DFT results

A freestanding sheet of GaInSe₂ was studied in PW91, where its hole mass (harmonic mean over directions) equals 3.349 m_e.
PbSnO₂ (Cmc2₁) (+3% biaxial strain in the (001) plane) was studied in vdW-DF-C09 (remark: doubtful), where its hole mass (harmonic mean over directions) equals 1.924 m_e.
Al₂ScLuO₆ (R3) was studied in r2SCAN (remark: doubtful), where its hole mass (harmonic mean over directions) equals 1.021 m_e.
Al₂Ga₃InN₆ (Cm) was studied in PBE+D3, where its hole mass (harmonic mean over directions) equals 0.544 m_e.
Within LDA, Ga₂NCl (P6̄m2) is found to have a hole mass (harmonic mean over directions) of 1.373 m_e.
Within LDA, SiGe₃O₈ (Immm) (-1% biaxial strain in the (001) plane) (remark: doubtful) is found to have a hole mass (harmonic mean over directions) of 1.239 m_e.
Within PBEsol, In5AlP5As (P3m1) (+2.4% uniaxial strain along [1-100], other dimensions held) (remark: doubtful: the gap is so narrow that the bands may be inverted) is found to have a hole mass (harmonic mean over directions) of 0.108 m_e.
Within PBE, ZrHf₃Se₈ (C2/m) (-1% biaxial strain in the (100) plane) is found to have a hole mass (harmonic mean over directions) of 0.242 m_e.
Within SCAN, AlInCu₂O₄ (P3̄m1) (remark: doubtful) is found to have a hole mass (harmonic mean over directions) of 3.193 m_e.
Within r2SCAN, a sheet of GaN is found to have a hole mass (harmonic mean over directions) of 1.232 m_e.
Within revPBE+D3(BJ), a freestanding sheet of gold(I) bromide (AuBr) is found to have a hole mass (harmonic mean over directions) of 0.406 m_e and a mean in-plane Young's modulus of the sheet of 12.91 N/m.
tetragonal tungsten trioxide (P4/nmm) (-1% biaxial strain in the (100) plane) was studied in PBEsol (remark: doubtful), where its hole mass (harmonic mean over directions) equals 1.651 m_e.
Within optB88-vdW, MoW₃S₈ (Imm2) (-2% uniaxial strain along [100]) is found to have a hole mass (harmonic mean over directions) of 0.746 m_e, an energy relative to the unstrained cell of 5.385 meV/atom and a uniaxial stress, positive in tension of -4.815 GPa.
Within PBEsol, defect chalcopyrite zinc thiogallate (I4̄) is found to have a hole mass (harmonic mean over directions) of 0.427 m_e.
Within r2SCAN, TiSc₂SrO₆ (Pmc2₁) (remark: doubtful) is found to have a hole mass (harmonic mean over directions) of 2.245 m_e.
tin dioxide (SnO₂) (C2/c) was studied in optB88-vdW (remark: doubtful), where its hole mass (harmonic mean over directions) equals 1.214 m_e.